DFT results

We ran LAK on r2SCAN geometries on an O atom (bonded to 2 Ga and 1 Zn at 1.83 to 2.04 Å) in amorphous Ga-Zn-O with Ga:Zn = 5:1 (melt-quench model no. 6, without defects) (remark: such values missed their lab check; a learned potential made the glass) and found that its ¹⁷O quadrupolar coupling constant C_Q is 5.32 MHz.

We ran r2SCAN on an O atom (neighbours Zn at 1.89 Å (which has 3 O), Zn at 1.89 Å (4 O), In at 2.00 Å (5 O); 2.52 Å from the defect) at an O vacancy holding one H (charge -1; as H on metal; the missing O was bonded to 2 In and 2 Zn; nearest metals Zn at 1.7 Å, In at 1.8 Å, Zn at 2.0 Å, In at 2.4 Å and In at 3.5 Å) in amorphous phase of In-Ga-Zn-O with 2:1:3 cation stoichiometry (remark: such values missed their lab check; a learned potential made the glass; it may ionize in a larger cell; metals trap two of the electrons, and in HSE06 such forms are almost never as stable as charge +1) and found that its ¹⁷O quadrupolar coupling constant C_Q is 4.65 MHz and its electric field gradient asymmetry parameter is 0.23.